Computed values

orthorhombic Mg<sub>3</sub>CdF<sub>8</sub> (Immm) by DFT (r2SCAN) → static dielectric constant 6.0
tetragonal AuBGeO<sub>4</sub> (I-4) by DFT (PBEsol) (remark: doubtful) → hole mass (harmonic mean over directions) 2.782 m_e
B1 ZrC by DFT (r2SCAN) → formation energy -1.07 eV/atom; vs expt.: formation enthalpy = -181.7 kJ/mol (B1, 298 K)
Y3TiN4 (Cmmm) by DFT (r2SCAN) → formation energy -1.84 eV/atom
tetragonal Ba<sub>2</sub>MgF<sub>6</sub> (I4/mmm), +1.5% biaxial strain in the (001) plane by DFT (PBEsol) → lowest optical phonon at the zone centre (negative if imaginary) 67.25 cm⁻¹, mean electronic relative permittivity 2.547, long-wavelength refractive index (mean over directions) 1.596, birefringence (extraordinary less ordinary index) -0.017
rhombohedral Zr<sub>3</sub>Mo<sub>2</sub> (R-3m) by DFT (PBEsol) → resistivity times mean free path, ρλ (along c) 7.319 10⁻¹⁶ Ω m², Poisson's ratio (Hill average) 0.338, longitudinal speed of sound in a polycrystal 5.009 km/s, transverse speed of sound in a polycrystal 2.480 km/s, elastic Debye temperature 310.8 K
trigonal Ga<sub>7</sub>AlS<sub>8</sub> (P3m1), +1% uniaxial strain along [11-20], other dimensions held by HSE06+D3(BJ) → theoretical band gap 1.94 eV
monoclinic PtAlF<sub>6</sub> (C2/m) by hybrid DFT (HSE06) (remark: doubtful: it includes the strain energy of another functional's geometry) → formation energy -2.27 eV/atom